## bare rutile SnO2(110), ordered monolayer of the thiol C6HF5S (R-SH → RS* + H*, R = pentafluorophenyl, H* on a surface anion)
optB88-vdW on rev-vdW-DF2 geometries results
remark: this kind of calculation missed its lab check; sensitive to the slab's thickness
grafting density σ with minimum energy per molecule (σ = 1.86, 2.33 or 3.11): 1.86 molecules/nm²

## reaction AlH(iPr-amd)* → Al(iPr-amd)* + H* on Co(0001), iPr-amd: N,N'-diisopropylacetamidinate
RPBE//rev-vdW-DF2 results
reaction barrier measured from the adsorbed reactant: 0.44 eV